Computed values

When MgZn2-type UNi₂ (10-10) (4.2 Å thick) is calculated with DFT-PBEsol, the specific surface energy is 2.23 J/m².
We ran DFT-PBEsol on YAlN₂ (010) (Pna2₁) (10.5 Å thick) and found that its specific surface energy is 1.54 J/m².
When ZrTiGe (001) (I4/mmm) (22.3 Å thick) is calculated with DFT-r2SCAN, the specific surface energy is 1.72 J/m².
When half-Heusler HfRhAs (110) (10.6 Å thick) is calculated with DFT-PBEsol, the specific surface energy is 1.93 J/m².
When Cd₃Zn₃S₄Se₂ (100) (C2) (18.1 Å thick) is calculated with HSE12 (remark: doubtful: it includes the strain energy of another functional's geometry), the specific surface energy is 0.36 J/m².
We ran PET-MAD-S 1.6 (machine-learned potential) on YAu₂Ga₂ (100) (I4/mmm) (7.9 Å thick) and found that its specific surface energy is 1.22 J/m².
When La₃Pd (100) (Pnma) (7.2 Å thick) is calculated with DFT-r2SCAN, the specific surface energy is 0.88 J/m².
We ran DFT (LDA) on the (100) surface of Ni8SnAs2 (P-1) (4.1 Å film) (remark: doubtful: it includes the strain energy of another functional's geometry) and found that its specific surface energy is 1.86 J/m².
We ran DFT-HSE06 on RuPdP (110) (F-43m) (7.8 Å thick) (remark: doubtful: it includes the strain energy of another functional's geometry) and found that its specific surface energy is 1.61 J/m².
When the (10-10) surface of Mg3PtAl3Ge2 (P-62m) (11.7 Å film) is calculated with PET-OMAD-S (machine-learned potential), the specific surface energy is 0.98 J/m².
We ran DFT-PBEsol on LaRuNiAs₂ (100) (P4/nmm) (8.5 Å thick) and found that its specific surface energy is 1.43 J/m².
We ran PET-OMat-S (machine-learned potential) on FeCo₄ (110) (I4/m) (13.2 Å thick) and found that its specific surface energy is 2.52 J/m².
When the (001) surface of V4Al5 (I4/mmm) (3.5 Å film) is calculated with DFT-PBEsol, the specific surface energy is 2.02 J/m².
When AlP (001) (P4₂/mnm) (7.8 Å thick) is calculated with WC (remark: doubtful: it includes the strain energy of another functional's geometry), the specific surface energy is 0.91 J/m².
We ran r2SCAN+D3(BJ) on MgS (10-10) (P6₃mc) (10.4 Å thick) (remark: doubtful: it includes the strain energy of another functional's geometry) and found that its specific surface energy is 1.12 J/m².
When Rb₂Si₂Se₅ (010) (C2/c) (8.0 Å thick) is calculated with DFT-PBEsol, the specific surface energy is 0.09 J/m².
We ran MS0 on SrHfPt (100) (P4/nmm) (9.3 Å thick) (remark: doubtful: it includes the strain energy of another functional's geometry) and found that its specific surface energy is 1.18 J/m².
When In (10-10) (P6₃/m) (10.1 Å thick) is calculated with DFT-r2SCAN, the specific surface energy is 0.28 J/m². In experiments on In (I4/mmm), the mean surface energy is 0.674 J/m² (high temperature, near melting point).
We ran PET-OMAD-S (machine-learned potential) on Ca₂Pd₂Cu (100) (Immm) (6.4 Å thick) and found that its specific surface energy is 1.06 J/m².
We ran HSE03 on Pt₃CuAl₆ (11-20) (P3m1) (4.2 Å thick) (remark: doubtful: it includes the strain energy of another functional's geometry) and found that its specific surface energy is 1.47 J/m².
When Ta₄W₃Mo₄ (110) (C2/m) (13.3 Å thick) is calculated with EAM (force field), the specific surface energy is 2.38 J/m².
When the (10-10) surface of HfNiAuAl (P-3m1) (3.7 Å film) is calculated with r2SCAN+rVV10, the specific surface energy is 2.48 J/m².
We ran r2SCAN+SOC on the (110) surface of V8Ir (I4/mmm) (18.8 Å film) (remark: doubtful: it includes the strain energy of another functional's geometry) and found that its specific surface energy is 3.04 J/m².
We ran DFT-r2SCAN on CaScCu₂Ge₂ (11-20) (P-3m1) (8.4 Å thick) and found that its specific surface energy is 1.34 J/m².